Computed values

Formula	Symmetry	System	Functional	Remark	Result
Ba2W3O10	#12	-	r2SCAN+rVV10	-	net moment 0.00 μB/atom
Ruddlesden-Popper Ba2ZrO4	-	Ag_{i}	the study of a defect in DD-RSH-CAM (with r2SCAN's lattice and size correction)	-	defect's donor level by DD-RSH-CAM, below the conduction-band bottom 1.07 eV; defect's acceptor level by DD-RSH-CAM, above the valence-band top 4.88 eV; defect's deepest level by DD-RSH-CAM, from the nearer band edge 1.34 eV
Ba2Y2Zn8O13	#8	-	a learned potential, harmonic, on a structure that the potential relaxed and DFT didn't	-	lowest optical phonon at Γ (negative if imaginary) by a learned potential -70 cm⁻¹; highest phonon at Γ without the LO shift by a learned potential 649 cm⁻¹; lowest phonon among the waves that double the cell (negative if imaginary) by a learned potential -71 cm⁻¹; most imaginary phonon (negative, or 0 if there is none) by a learned potential -71 cm⁻¹; top of the phonon spectrum by a learned potential 666 cm⁻¹
NbNiSi	#62	(013)-oriented surface, without spin polarization	r2SCAN+rVV10	-	work function 4.47 eV
Ag2TeF6	#136	-	r2SCAN+rVV10	-	density 5.03 g/cm³; energy above competing phases 114 meV/atom; cohesive energy 3.27 eV/atom
Cs2AuBr5	#107	-	r2SCAN+rVV10	-	shear modulus 6 GPa; Young's modulus 15 GPa
Bi3Te	#25	-	r2SCAN+rVV10	with most of the surface rearranged	elongation of the equilibrium shape 1.07; flatness of the equilibrium shape 1.001; share of the equilibrium shape on its main form of face 22 %; mean surface energy of the equilibrium shape 0.34 J/m²; formation energy of a 5 nm particle 0.066 eV per atom; sphericity of the equilibrium shape 0.96
TlPd3O4	Fm-3m	(110) surface	r2SCAN	-	surface energy 1.27 J/m2
Ag16ScIn7B8S32	#82	-	HSE06	-	computed band gap with spin-orbit coupling 2.25 eV; density 4.71 g/cm³; energy above competing phases 41 meV/atom
fluorite-type AuGa2	-	-	r2SCAN	-	bulk modulus 87 GPa
Ti4V7ReO28	#146	-	HSE06	-	computed least direct gap 1.00 eV
Ni5Be4Zn	P4/mmm	-	r2SCAN	-	density 7.09 g/cm³; energy above competing phases -1 meV/atom; cohesive energy 4.42 eV/atom; states at Fermi level 0.27 per eV per atom
LiH2SeI	#4	-	optB86b-vdW	-	energy of formation -0.47 eV/atom
Sc6Zr2O	#12	-	r2SCAN	-	net moment 0.00 μB/atom
NdPt2Si2	#129	-	r2SCAN	-	bulk modulus 161 GPa
Mg15Hf48FeN16	#42	-	PBEsol	-	shear modulus 74 GPa; Young's modulus 185 GPa
Cu2HgSnSe2S2	#5	Ag_{i}	a hydrogen-like model (on r2SCAN's band mass)	a hydrogen-like estimate	defect's donor level, below the conduction-band bottom 0.00 eV; defect's deepest level, from the nearer band edge 0.00 eV
BaAu2O4	#88	-	r2SCAN+U	-	elongation of the equilibrium shape 1.16; flatness of the equilibrium shape 1; mean surface energy of the equilibrium shape 1.18 J/m²; formation energy of a 5 nm particle -1.158 eV per atom; sphericity of the equilibrium shape 0.94; share of the equilibrium shape on {001} 6.6 %
Tb2Ti2O7	Fd-3m	-	HSEsol	4f levels left out	computed band gap 4.56 eV
Y2Os	#62	-	r2SCAN	-	density 8.47 g/cm³; energy above competing phases 66 meV/atom; cohesive energy 5.65 eV/atom; states at Fermi level 0.37 per eV per atom
HfTa2C3	#164	-	r2SCAN	-	net moment 0.00 μB/atom
Mg2InSbO6	#146	-	r2SCAN	-	net moment 0.00 μB/atom
InSb3Se6	#11	-	HSE06	-	computed band gap 0.64 eV
TaNbS4	Pmmn	(100) surface	r2SCAN+D4	-	surface energy 0.15 J/m2